## cubic NaCl [Fm-3m, No. 225], shear plane (110), shear direction [1-10], remaining stresses zero
r²SCAN results
interatomic distance of the most elongated Na-Cl neighbor pair at 0% applied shear strain: 2.799 Å
interatomic distance of the most elongated Na-Cl neighbor pair at 1.4% applied shear strain: 2.819 Å
interatomic distance of the most elongated Na-Cl neighbor pair at 3.5% applied shear strain: 2.853 Å
interatomic distance of the most elongated Na-Cl neighbor pair at 7% applied shear strain: 2.913 Å
interatomic distance of the most elongated Na-Cl neighbor pair at 10.5% applied shear strain: 2.982 Å
interatomic distance of the most elongated Na-Cl neighbor pair at 14% applied shear strain: 3.056 Å